Q: What does DFT-HSE06 give for TiGeO4 (space group I-4m2)?
A: The calculated minimum direct band gap is 4.28 eV and the calculated Eg (with SOC) is 4.03 eV.

Task: estimate the r2SCAN+U result for TlFe(BO3)2 (space group R-3).
Answer: calculated minimum direct band gap 2.43 eV

Task: estimate the DFT-HSE06 result for Cs3K3Ba4Ta2O12 (space group F222).
Answer: calculated minimum direct band gap 4.28 eV

Task: estimate the DFT-HSE06 result for AgScTe2 (space group P3m1).
Answer: calculated minimum direct band gap 1.80 eV

Task: estimate the DFT-r2SCAN result for LiAlSi2C3 (space group P6_3/mmc).
Answer: calculated minimum direct band gap 2.85 eV

Task: estimate the DFT-HSE06 result for Cs2HgSiTe4 (space group P-1).
Answer: calculated minimum direct band gap 2.09 eV

Q: What does DFT-HSE06 give for ScAl2BO6 (space group Pnma)?
A: The calculated minimum direct band gap is 6.76 eV.

Task: estimate the DFT-HSE06 result for Be13C5N2 (space group R3m).
Answer: calculated minimum direct band gap 3.42 eV